DFT results

FeTiV4O12 in C2 | hybrid DFT (HSE06) | largest sphere-integrated Fe moment magnitude 3.47 Bohr magnetons | largest sphere-integrated V moment magnitude 0.71 Bohr magnetons
Sr3PdAu3 in C2/m | DFT (r2SCAN) | heat of formation -0.77 eV/atom